DFT results

C on Si's site near the interface of nitrided SiO2 on the polar faces of 4H-SiC, 0.9 Å into the amorphous SiO2 from interface 2, the C face, (000-1), of 4H-SiC against nitrided SiO2, at a site bonded to 1 C + 3 O by HSE06 (remark: one site in one model; a metastable level; includes a wider rearrangement of the stack; not converged with the cell's size; its depth differs with its charge; this method missed its lab check; includes rebonding) → vertical +2-to-+1 level measured from the valence band maximum of 4H-SiC 3.32 eV, E(q = +1, geometry of q = +2) − E(q = +1, relaxed geometry) 3.18 eV, total mass-weighted displacement, +2/+1 11.8 amu^½ Å